DFT results

When zinc-blende SnC [F-43m] is calculated with RPBE+SOC, the calculated smallest direct gap is 0.806 eV.
When In3AlO6 [R3] is calculated with PBE, the volume is 12.0 Å³/atom.
When griceite (FLi) (-0.5% biaxial strain in the (001) plane) is calculated with PBE, the density is 2.591 g/cm³, the mean distance to the nearest neighbour is 2.020 Å, the shortest distance from F to its first shell of neighbours is 2.020 Å, the longest distance from F to its first shell of neighbours is 2.038 Å and the strain normal to the (001) plane is 0.424 %. As measured, unstrained FLi (Fm-3m) has a density of 2.64 g/cm³ (single crystal, 295.4 K).
When monoclinic GeIr2Pd2Si3 [Pm] is calculated with PW91, the density of states within about 0.2 eV of the Fermi level is 0.238 states/eV per atom.
When orthorhombic O9Pb3TiZr2 [Cmmm] is calculated with r2SCAN (remark: doubtful), the electron effective mass is 0.72 m_e.
When rhombohedral MgO8Ti4 [R-3m] (+1.5% biaxial strain in the (0001) plane) is calculated with MACE-MPA-0 (machine-learned potential), the energy relative to the unstrained cell is 4.913 meV/atom and the mean in-plane stress, positive in tension is 4.434 GPa.
When TiWN2 [P-6m2] is calculated with PBEsol, the calculated band gap is 0.00 eV.
When diopside (CaMgO6Si2) (-2% biaxial strain in the (001) plane) is calculated with r2SCAN, the longest distance from O to its first shell of neighbours is 1.690 Å and the strain normal to the (001) plane is 0.895 %.